Compound  Functional  Remark  lg(k_cross/s⁻¹) for the barrier through the sheet (from the landing site, 25 °C)  lg(k_cross/s⁻¹) for the barrier through the sheet (from the landing site, 400 °C)
one O atom on free-standing graphene with a four-atom hole (one C and its three neighbours) whose 6 rim atoms each carry one H  transition-state theory on rev-vdW-DF2 on r2SCAN+rVV10 geometries  not checked against measurements; only between two bound sites, not for getting free; rough, by a factor of ten or more; no tunnelling  -31.5  -6.5